Simulation summary

Compound  Symmetry  Functional  Result
Rb2Hg2SnBr8  C2/m  r2SCAN+rVV10  main component V_zz of the EFG tensor at Hg -45.0 ×10²¹ V/m²; η of the EFG at Hg 0.16
NiRu₂Pt₈  C2/m  r2SCAN+SOC  MAE/V 0.30 MJ/m³; E_MAE 0.10 meV per magnetic atom; anisotropy field 2.9 T; magnetic hardness parameter κ 2.35